r²SCAN+rVV10 gives the reaction O-H* + HfCl4 → O-HfCl3* + HCl at a full inhibitor layer of 1,2,4-triazole (bound by triazole + OH* → C2H2N3* + H2O; 4.2 per nm²), less one molecule per cell, on a-HfO$_{2}$ with a surface OH coverage of 6.7 per nm² (1.19 nm² cell) (remark: not checked against measurements; one patch of a glass that a learned potential made; other bonds change too) a reaction energy (from the separated reactants to the separated products) of -0.49 eV.

r²SCAN+rVV10 predicts that the reaction O-H* + Ru(EtCp)(dmpd) → O-Ru(dmpd)* + EtCpH (Ru(EtCp)(dmpd) = (2,4-dimethylpentadienyl)(ethylcyclopentadienyl)ruthenium) on amorphous MoO$_{3}$ with 4.1 OH/nm² (model of the native oxide on Mo) (1.46 nm² cell) (remark: not checked against measurements; one patch of a glass that a learned potential made) has a reaction energy (from the separated reactants to the adsorbed products) of -0.86 eV, a reaction energy (from the separated reactants to the separated products) of 0.18 eV and a desorption energy of the gaseous product of 1.04 eV.

r²SCAN+rVV10 predicts that the reaction Mo(PhEt)2 → Mo(PhEt)* + PhEt (Mo(PhEt)2 = bis(ethylbenzene)molybdenum) on TiN(111), with a full layer of O in the places of the next N, and H on one O in three (1.62 nm² cell) (remark: not checked against measurements) has a reaction energy (from the separated reactants to the separated products) of 0.13 eV.

r²SCAN+rVV10 gives the reaction Mo(PhEt)2 → MoC8H10(H)* + C8H10* (addition of the surface's O-H to its PhEt ligand and its Mo, with what it took from the surface in brackets, in which further bonds part too; Mo(PhEt)2 = bis(ethylbenzene)molybdenum) on a-InGaZnO$_{4}$ with a surface OH coverage of 6.9 per nm² (1.16 nm² cell) (remark: not checked against measurements; one patch of a glass that a learned potential made; the slab has a lower form) a reaction energy (from the separated reactants to the adsorbed products, with the surface annealed) of -0.73 eV.

rev-vdW-DF2//r²SCAN+rVV10 gives the reaction MoCl5 → MoCl4* + Cl* at a full inhibitor layer of pinacolborane (bound by HBpin + H* → BC6H12O2* + H2; 2.7 per nm²), less one molecule per cell, on a-Al$_{2}$O$_{3}$ with a surface OH coverage of 7.2 per nm² (1.11 nm² cell) (remark: not checked against measurements; one patch of a glass that a learned potential made; the slab has a lower form) a reaction energy (from the separated reactants to the adsorbed products) of -0.60 eV.

rev-vdW-DF2//r²SCAN+rVV10 predicts that the reaction Si-H* + Hf(NEtMe)4 → Si-NEtMe* + HfH(NEtMe)3 (Hf(NEtMe)4 = tetrakis(ethylmethylamido)hafnium) on H-terminated Si(110) (one H per top-layer Si atom) (1.25 nm² cell) (remark: not checked against measurements) has a reaction energy (from the separated reactants to the separated products) of 0.63 eV.

rev-vdW-DF2//r²SCAN+rVV10 predicts that the reaction NiCp2 → Ni(C5H5)* + C5H5* (NiCp2 = bis(cyclopentadienyl)nickel) at a full inhibitor layer of aniline (bound by aniline → C6H6N* + ½ H2; 1.9 per nm²), less one molecule per cell, on bare Ru(0001) (1.57 nm² cell) (remark: not checked against measurements) has a reaction energy (from the separated reactants to the adsorbed products) of -4.06 eV.

r²SCAN+rVV10 gives the reaction [C6H5O]* + Ru(tmm)(CO)3 → [C6H5O]Ru(tmm)(CO)2* + CO (Ru(tmm)(CO)3 = tricarbonyl(trimethylenemethane)ruthenium) at a full inhibitor layer of phenol (bound by phenol → C6H5O* + H*; 1.7 per nm²), less one molecule per cell, on amorphous Si$_{3}$N$_{4}$ surface with 4.3 NH$_{2}$ nm⁻² and 4.3 NH nm⁻² (1.16 nm² cell) (remark: not checked against measurements; its edge-sharing tetrahedra may be unusually reactive; one patch of a glass that a learned potential made; the slab has a lower form) a reaction energy (from the separated reactants to the adsorbed products) of 1.02 eV and a reaction energy (from the separated reactants to the separated products) of 1.31 eV.

r²SCAN+rVV10 gives the reaction C2H5O* → C2H4 + OH* at a full inhibitor layer of ethanol (bound by EtOH → C2H5O* + H*; 5.1 per nm²) on clean C54-TiSi$_{2}$(001) (1.57 nm² cell) (remark: this method missed its lab check on layers' densities and losses; the slab has a lower form) a reaction energy (to the adsorbed products) of 0.78 eV, a reaction energy (to the separated products) of 1.20 eV and a desorption energy of the gaseous product of 0.42 eV.

r²SCAN+rVV10 gives the reaction Ru(dmbd)(CO)3 → Ru(dmbd)(CO)2* + CO (Ru(dmbd)(CO)3 = tricarbonyl(2,3-dimethylbutadiene)ruthenium) on 4H-SiC(0001):H (one Si–H bond per topmost Si) (0.98 nm² cell) (remark: not checked against measurements; on the hexagonally stacked one of this polytype's two terraces) a reaction energy (from the separated reactants to the adsorbed products) of 1.12 eV, a reaction energy (from the separated reactants to the separated products) of 1.24 eV and a desorption energy of the gaseous product of 0.12 eV.

HSE06-D3(BJ)//r²SCAN+rVV10 gives the reaction Ru(PhEt)(Et-chd) → Ru(PhEt)* + Et-chd (with further changes of bonds; Ru(PhEt)(Et-chd) = (1-ethyl-1,4-cyclohexadiene)(ethylbenzene)ruthenium) on α-cristobalite SiO2(101) with 4.9 single silanols per nm² (1.63 nm² cell) (remark: not checked against measurements) a reaction energy (from the separated reactants to the separated products, with the surface annealed) of 0.51 eV.

r²SCAN+rVV10 gives the reaction [C2H6N]* + HfCl4 → Cl* + [C2H6N]HfCl3* at a full inhibitor layer of (dimethylamino)trimethylsilane (bound by SiMe3(NMe2) → SiC3H9* + C2H6N*; 1.2 per nm²) on W(110) with a (2×1) overlayer of 0.5 ML O in threefold hollow sites (1.70 nm² cell) (remark: not checked against measurements; other bonds change too) a reaction energy (from the separated reactants to the adsorbed products) of -1.93 eV and a reaction energy (from the separated reactants to the separated products) of 0.31 eV.